Simulation summary

Within r²SCAN, Sr4Sn3O10 (I4/mmm, #139) is found to have an E_f of -2.53 eV/atom.